DFT results

Ba1 O6 Sn1 Sr1 Ti1 (#47); DFT (LDA) (remark: doubtful: it includes the strain energy of another functional's geometry); mixing enthalpy with respect to P4/mmm Ba2TiSnO6 and P4/mmm Sr2TiSnO6 2.644 meV/atom